Calculated properties

formula, symmetry, case, theory, result
Ac3Pt8Au, R3m, -, r²SCAN, bulk modulus 139 GPa
cubic K2SiF6, -, -, r²SCAN+rVV10, shear modulus 13 GPa; Young's modulus 35 GPa
Ca2NF, R-3m, start: r²SCAN, GW (G0W0 from r²SCAN), calculated band gap 3.55 eV
theta-CuAl2, -, N in an interstitial position (N_i), r²SCAN, binding energy of one added N atom 1.40 eV; volume that one added N atom takes up 6.5 Å³; change of the cell's net moment with one N atom added 0.00 μB
Mg3HgTe4, P-43m, -, r²SCANh, energy of formation -0.88 eV per atom
alpha-MnO2(310), -, -, r²SCAN, surface energy 1.11 J/m²
ScRhO3, P21/c, (11-1) surface, r²SCAN, surface energy 1.90 J/m²
Sr4Al6MoO16, I-4m2, -, HSE06, calculated band gap 5.09 eV
Ho2Ni2Al, Immm, -, r²SCAN, density 8.66 g/cm³; energy above competing phases -10 meV/atom; states at Fermi level 0.55 per eV per atom
HfNF, R-3m, -, HSE06, volume 11.6 Å³ per atom
Ag5Ga2, C2/c, -, r²SCAN+rVV10, volume 16.6 Å³ per atom
Hf3Cu4Si2, P-62m, -, PBEsol, net moment 0.00 μB per atom
Fe2TiAl, Fm-3m, -, r²SCAN, volume 12.1 Å³ per atom
MgZr2N, R-3m, single lanthanum impurity atom, r²SCAN, heat of solution of La 0.67 eV; heat of solution of La at saturation 1.57 eV; change of volume by one atom of La 4.1 Å³
Ga7AlSb8, F-43m, -, HSE06, volume 28.9 Å³ per atom
hcp Fe, -, N in an interstitial position (N_i), r²SCAN, binding energy of one added N atom 1.48 eV; volume that one added N atom takes up 6.3 Å³; change of the cell's net moment with one N atom added -1.01 μB